DFT results

Q: What does r2SCAN+rVV10 give for the etch step (*O)3Si(OH) + HF(g) + NH3(g) → (*O)2SiF(OH) + *OH + NH3(g) (HF breaking the Si-O back bond, with NH3 as the proton's relay) on amorphous SiO2 surface with 1.4 free OH/nm² (at the Si atom initially coordinated to four O atoms at 1.62, 1.64, 1.64 and 1.66 Å, breaking the 1.66 Å bond, 1.45 nm² supercell) (remark: one patch of a glass that a learned potential made; one site of one small amorphous model; the surface is metastable, as it has a lower form)?
A: The E_HOMO − E_vac of the slab before reaction is -8.00 eV, the position of the slab's lowest empty level prior to reaction, with the vacuum level set to zero is -2.22 eV, the highest occupied orbital energy ε_HOMO of the slab relative to E_vac (post-step, any volatile product removed) is -7.65 eV and the slab LUMO energy vs. vacuum after reaction, with any gas-phase product removed is -1.65 eV.